Calculated properties

When the (001) surface of AmP (Fm-3m) (11.2 Å film) is calculated with MS-B86bl, the WF is 3.45 eV. When a (11-20)-oriented WC-type hafnium monosulfide surface (8.4-Å-thick slab) is calculated with WC, the WF is 3.73 eV. We ran DFT (PBEsol) on an In-on-Cu substitution (site 1 of 2) in As1 Cu3 S4 (I-42m, #121) (1 out of 12) and found that its substitution energy E_sub is 0.23 eV. When a (0 1 0)-oriented Ca3 Ni2 Sn4 surface (C2/m, #12) (9.1-Å-thick slab) is calculated with HSE06 hybrid DFT (remark: doubtful: it includes the strain energy of another functional's geometry), the γ_surf is 0.86 J m-2. When Al2 In3 N2 P3 (Imm2, #44) is calculated with r2SCAN meta-GGA, the electron effective mass m* is 0.15 mₑ. We ran r2SCAN meta-GGA on a neutral Mo vacancy in C3 Mo1 Y3 (Cmcm, #63) (28-site supercell, all Δμ = 0 relative to the elemental phases) and found that its formation energy is 5.33 eV. We ran HSE06 hybrid DFT on a (11-20)-oriented Al1 As2 In3 Sb2 surface (P3m1, #156) (8.8-Å-thick slab) and found that its theoretical lowest direct band-gap energy E_dir is 1.635 eV. We ran r2SCAN meta-GGA on a Cd-on-Sb substitution in Pd5 Sb1 Ti1 (P4/mmm, #123) (1 out of 4) and found that its density of states N(E) averaged over approximately E_F ± 0.4 eV is 0.447 states/eV per atom. We ran HSE06 hybrid DFT on Ni substituting for Cu in La4CuZn (P4/mmm) (1 in 4) and found that its substitution energy E_sub is 0.04 eV. We ran r2SCAN meta-GGA on a (1 0 0)-oriented Al1 Ga1 Pt2 Sr1 surface (I-4m2, #119) (8.4-Å-thick slab) and found that its WF is 3.58 eV. When a Sb-on-Te substitution (site 2 of 2) in Hg4 S1 Te3 (P-4m2, #115) (16.7% Sb doping) is calculated with AM05, the theoretical HOMO-LUMO gap is 0.000 eV. When a Pd-on-Pt substitution in Ag3 Pt1 (P-6m2, #187) (1 out of 9) is calculated with DFT (PBEsol), the density of states N(E) averaged over approximately E_F ± 0.4 eV is 0.339 states/eV per atom. When a Pb-on-Bi substitution in Bi4 Pd1 Rh1 (P4/mmm, #123) (1 out of 16) is calculated with r2SCAN meta-GGA, the density of states N(E) averaged over approximately E_F ± 0.4 eV is 0.487 states/eV per atom. We ran SevenNet-l3i5 (machine-learned potential) on a Mo-on-vanadium substitution in L10 VRh (1 out of 16) and found that its substitution energy E_sub is 0.32 eV. When a neutral Sb vacancy (next to 3 Al and 1 Ga) in Al2 As5 Ga5 Sb2 (Cm, #8) (42-site supercell, all Δμ = 0 relative to the elemental phases) is calculated with DFT-LDA (remark: doubtful: it includes the strain energy of another functional's geometry), the formation energy is 2.81 eV. When a neutral Nb vacancy (site 4 of 5) in Al1 Nb14 Ti1 (P4/mmm, #123) (supercell of 32 atoms) is calculated with r2SCAN meta-GGA, the density of states N(E) averaged over approximately E_F ± 0.4 eV is 1.044 states/eV per atom.